Calculated properties

ZrMo3Si8 (C222) | GGA-PBEsol | electronic DOS in a window of about ±0.4 eV centered on the Fermi energy: 0.405 states/eV per atom
trigonal Sn$_3$VS$_7$Se (P3m1, #156) | PBE+D3(BJ) | electronic DOS in a window of about ±0.4 eV centered on the Fermi energy: 0.224 states/eV per atom | electron spin polarization in an energy window around E$_F$: 78.06 % | highest spin moment of any atom: 1.208 μ_B
orthorhombic Ti$_4$VZr$_3$Si$_8$ (Pmm2, #25) | GGA-PBE | electronic DOS in a window of about ±0.4 eV centered on the Fermi energy: 0.582 states/eV per atom
CuInAl (Amm2), +1.5% uniaxial strain along [100], other dimensions held | GGA-PBEsol | electronic DOS in a window of about ±0.4 eV centered on the Fermi energy: 0.346 states/eV per atom
ZrTi6N7 (C2/m) | SCAN | electronic DOS in a window of about ±0.4 eV centered on the Fermi energy: 0.403 states/eV per atom
trigonal MoWB$_4$ (P$\bar{3}$m1, #164), +2.4% (0001) biaxial strain | GGA-PBEsol | electronic DOS in a window of about ±0.4 eV centered on the Fermi energy: 0.281 states/eV per atom | strain energy: 20.64 meV atom⁻¹ | mean in-plane stress σ$_∥$ (positive = tensile): 14.53 GPa
Ni3ZnO4 (Pm-3n) | GGA-PBE | electronic DOS in a window of about ±0.4 eV centered on the Fermi energy: 0.352 states/eV per atom
cubic LiSb$_2$ (Pa$\bar{3}$, #205) | GGA-PBE | electronic DOS in a window of about ±0.4 eV centered on the Fermi energy: 0.660 states/eV per atom